Calculated properties

At the DFT-r2SCAN level, the (001) surface of Ti4Mn3Pt in Pmmm shows an E_surf of 1.84 J/m². At the DFT-r2SCAN level, the (010) surface of CrB-type NbB in Cmcm shows an E_surf of 3.46 J/m². According to DFT-r2SCAN, the Au₂S (211) surface in Pn3̄m has an E_surf of 0.55 J/m². According to DFT-r2SCAN, the CaYAlSiO₆ (211̄) surface in Pc has an E_surf of 1.53 J/m². According to DFT-r2SCAN, the half-Heusler HfNiSn (210) surface in F4̄3m (no spin) has an E_surf of 2.20 J/m². At the DFT-r2SCAN level, the (101) surface of AgInTeS in I212121 shows an E_surf of 0.33 J/m². According to DFT-r2SCAN, the (11-2) surface of MgGaF5 in C2/c has an E_surf of 0.48 J/m². According to DFT-r2SCAN, the MgMnFe (010) surface in Amm2 has an E_surf of 1.37 J/m². At the r²SCAN+rVV10 level, the Ti₃AlC₂ MAX phase (202̄1) surface shows an E_surf of 2.51 J/m². According to DFT-r2SCAN, the ScHf (001) surface in Pmma has an E_surf of 1.42 J/m². According to r²SCAN+rVV10, the NbBe₂ (112̄3) surface in P6₃/mmc has an E_surf of 2.94 J/m². At the DFT-r2SCAN level, the YMn₆Sn₆ (0001) surface in P6/mmm shows an E_surf of 0.87 J/m². At the r²SCAN+rVV10 level, the (011) surface of CaTi2SnO6 in Pmc21 shows an E_surf of 1.03 J/m². According to DFT-r2SCAN, the Nd₃As₂Se (010) surface in Immm has an E_surf of 0.66 J/m². According to r²SCAN+rVV10, the ZnInAsSe (011̄8) surface in R3m has an E_surf of 0.60 J/m². According to DFT-r2SCAN, the ThFe₂Al₁₀ (001) surface in Cmcm has an E_surf of 1.33 J/m². According to r²SCAN+rVV10, the CaY₃In₄ (011̄5) surface in R3̄m has an E_surf of 1.10 J/m². At the r²SCAN+U level, the schafarzikite-type NiSb₂O₄ (110) surface shows an E_surf of 0.35 J/m². According to r²SCAN+rVV10, the Sn₂Se₃ (0001) surface in P3̄m1 has an E_surf of 0.17 J/m². According to DFT-r2SCAN, the (110) surface of MgTe in F-43m has an E_surf of 0.38 J/m². At the DFT-r2SCAN level, the Tc₈Co (301) surface in I4/mmm (remark: perhaps lowered by a distortion) shows an E_surf of 2.04 J/m². According to DFT-r2SCAN, the AgGa(SeO₄)₂ (001) surface in C2/m has an E_surf of 0.34 J/m². At the DFT-r2SCAN level, the (001) surface of TbMn4Al8 in I4/mmm shows an E_surf of 1.72 J/m². According to r²SCAN+rVV10, the Ag₃Pb₂Cl₇ (311̄) surface in Cm has an E_surf of 0.34 J/m².